Calculated properties

| crystal | space group | functional | remark | relative energy vs. the Fm$\bar{3}$m polymorph [meV atom⁻¹] |
|---|---|---|---|---|
| Na$_2$S | #194 | PBE | - | 104.5 |
| ZrS$_2$ | #137 | WC | doubtful: it includes the strain energy of another functional's geometry | -56.53 |
| Cu$_2$Te | #141 | PBE | - | 51.91 |